Calculated properties

1. amorphous SiO2 with 4.1 OH per nm², etch step (*O)3Si(OH) + H2O(g) + H2O(g) → (*O)2Si(OH)2 + *OH + H2O(g) (H2O breaking the Si-O back bond, with a second H2O as the proton's relay), at a site where one Si atom starts bonded to O at 1.59, O at 1.61, O at 1.64, O at 1.65 Å, 1.45 nm² cell: r2SCAN+rVV10 (remark: one patch of a glass that a learned potential made; one site of one small amorphous model; the surface is metastable, as it has a lower form) Bader charge on the reacting Si atom in the transition state 3.34 e
2. Al3Zr (Pm-3m), Zr on Al's site paired with one Al vacancy: PBEsol + transition-state theory with r2SCAN vibrations (remark: the same calculation in r2SCAN missed its lab check on diffusion in compounds) log10 of the defect diffusion coefficient in cm²/s at 300 °C -11.8